Calculated properties

Compound; Symmetry; System; Method; Remark; Highest-frequency Γ mode without LO–TO splitting [cm⁻¹]
NaLi2AcP2; P-3m1, no. 164; -4.5% (0001) biaxial strain, out-of-plane dimension fixed; r²SCAN; without LO-TO splitting; 434
RbIn2ClBr2; I4/mmm; on the lattice of KIn2ClBr2; GGA-PBEsol; without LO-TO splitting; 133
Mg5Ni; P4/mmm; -; LDA; without LO-TO splitting; 295
ZnPdAu6; I4/mmm, no. 139; constrained to the CdPdAu6 lattice; HSE; without LO-TO splitting; 155